Simulation summary

According to HSE06+D3, C2H12Ga2N2 (space group No. 14) (+2.25% shear deformation between [001] and [010]) has a theoretical smallest direct gap of 6.109 eV, a total energy per atom referenced to zero strain of 0.069 meV per atom and a σ_shear of 0.185 GPa. At the GGA-PBEsol level, CsScS2 (space group P63/mmc) shows a cell volume per atom of 24.9 Å3/atom. At the r²SCAN+D3(BJ) level, N2Sc3Sn (space group No. 194) shows a theoretical band gap of 0.00 eV. At the DFT-LDA level, Sc4Ag2HgAl (space group R-3m) (on the lattice of Sc4Ag2ZnAl) shows an electronic DOS in a window of about ±0.2 eV centered on the Fermi energy of 0.911 states/eV per atom. At the RPA@r²SCAN level, Mo2V (space group No. 11) shows a formation enthalpy of -0.10 eV/atom. According to r²SCAN, Br6CoSn (space group No. 148) has a C44 of 21.98 GPa, a highest spin moment of any atom of 2.560 μB, a Poisson's ratio from the Hill-averaged bulk and shear moduli of 0.240, a polycrystalline P-wave velocity of 3.247 km/s, a vt (polycrystal) of 1.899 km/s and a ΘD (elastic) of 207.4 K. According to r²SCAN, Cd2MgTe3 (space group No. 9) (-0.5% [010] uniaxial strain) has a reciprocal of the direction-averaged inverse hole effective mass of 0.302 m₀, a total energy per atom referenced to zero strain of 0.136 meV per atom and a stress along the uniaxial loading direction (positive for tension) of -0.199 GPa. At the LDA (VWN) level, CoO2Rb (space group No. 194) (remark: doubtful) shows an electron band mass of 1.49 m₀.